DFT results

Zn4CdMgO6 [Cm]; MACE-MPA-0 (machine-learned potential); softest optical mode frequency at q = 0 (negative if unstable): 84.66 cm^-1
TaTiC [R3m]; PET-OMat-S (machine-learned potential); softest optical mode frequency at q = 0 (negative if unstable): 202.2 cm^-1
Ti3HfCN3 [R3m]; GGA-PBE; softest optical mode frequency at q = 0 (negative if unstable): 122.6 cm^-1
ordered BiBr0.5I2.5 [Cm]; PBE+D3(BJ); softest optical mode frequency at q = 0 (negative if unstable): 32.34 cm^-1
Cu3AgO2 [R-3m]; PBEsol+U+D3; softest optical mode frequency at q = 0 (negative if unstable): 69.69 cm^-1
ordered W0.5Mo0.5Te2 [Pmma]; rev-vdW-DF2; softest optical mode frequency at q = 0 (negative if unstable): 23.80 cm^-1
BiSbN2F2 [C2/c]; PET-MAD-S 1.6+D3(BJ) (machine-learned potential); softest optical mode frequency at q = 0 (negative if unstable): 93.80 cm^-1
CrVSe2 [P-3m1]; GGA-PBEsol (remark: not the ground state); softest optical mode frequency at q = 0 (negative if unstable): 171.3 cm^-1